Simulation summary

aqueous PO(OH)2-OSi(OH)3 + HF reaction (P–O cleavage, cluster model of phosphosilicate glass), with 3 extra explicit water molecules and 1 M etchant, via an associative route by PBE0-D3(BJ)/SMD//B3LYP-D4 (remark: this method missed its lab check; the change with temperature is unreliable) → log10 of the Eyring rate per bond in s⁻¹ (80 °C, 1 mol/L of etchant) -3.9
Rh-on-Rh(111) thermal ALD (precursor: Rh(COD)(acac), reactant: H2O), doses: 10 Pa for 2 s then 100 Pa for 10 s, with 5 s purges, acac: acetylacetonate, cod: 1,5-cyclooctadiene by a mean-field microkinetic model on rev-vdW-DF2 (worse than guessing on published processes) (remark: this model missed its lab check; the model has no sink for the precursor's carbon, so any that stays limits growth; rests on which adsorbates are assumed to crowd each other; the precursor may go on decomposing, so the real window may end far lower; the film may be impure) → lowest temperature of the ALD window (scanned from 50 to 400 °C) 350 °C
OH-terminated amorphous SiO2 (4.1 OH nm⁻²), reaction O-H* + AlMe2(OiPr) → O-AlMe2* + iPrOH (AlMe2(OiPr) = isopropoxodimethylaluminium), 10 Pa gas pressure, 1.45 nm² cell by transition-state theory on r²SCAN+rVV10 (remark: this method missed its lab check on sticking probabilities; an upper limit; no saddle was found; one patch of a glass that a learned potential made; the slab has a lower form) → log10 of the reaction probability per collision (250 °C) 0.0
perovskite-phase SrTiO3 with Ca occupying 4 of the Sr sites in 8 formula units, one quasi-random cell, (001) film at -2% biaxial strain, space group P42mc, pseudocubic axes a ≤ b, single domain at 0 K and fixed strain by r²SCAN+rVV10 with PBEsol's Born charges and ε∞ (remark: this method missed its lab check; the perovskite cell's tilts and polarity may come from its cation order; for one orientation of the dopants; the cell is polar, so this may be a frozen ferroelectric's response; r2SCAN+rVV10 missed a lab check of how strain shifts anatase's soft mode; omits the quantum motion that keeps real SrTiO3 non-polar) → polarization induced by 1 MV/cm (normal to the film, in the softer sense) 3.31 μC/cm², energy density stored at 1 MV/cm (normal to the film, in the softer sense) 1.69 J/cm³